Nb2Mn [I4/mcm, no. 140] by PBEsol+SOC => density of states within about 0.4 eV of the Fermi level 1.329 states/eV per atom, largest spin moment on one atom 1.034 μB, largest orbital moment on one atom, in size 0.019 μB
Co8Al3C [P422] by PBEsol => density of states within about 0.4 eV of the Fermi level 1.101 states/eV per atom, spin polarisation near the Fermi level -54.84 %, shear modulus (Hill average) 36.24 GPa, Young's modulus (Hill average) 101.0 GPa, elastic constant C11 255.0 GPa, elastic constant C12 198.9 GPa